Simulation summary

[r2SCAN with HSE06 band edges] monoclinic In(NO3)3 [#9], F_O, 4a position, fractional coordinates 0.04, 0.33, 0.81, equilibrated with the crystal's decomposition phases: formation energy at the VBM for charge state +1 = -0.12 eV, formation energy at the VBM for charge state 0 = 1.79 eV, formation energy at the VBM for charge state -1 = 4.55 eV
[r2SCAN meta-GGA] orthorhombic Zn2NiO4 [#74], (011)-oriented surface, terminated by Zn over 3 O: vacuum work function = 6.8 eV
[r2SCAN meta-GGA] rhombohedral Ca4PtO6 [#167], neutral V_O, O-rich growth conditions: formation enthalpy = 3.4 eV
[r2SCAN+rVV10] monoclinic Ti3Sn5S12 [#6], (001)-oriented surface, terminated by S over Sn and S: average surface formation energy = 0.26 J m⁻², mean tensile surface stress averaged over in-plane directions = 0.2 N/m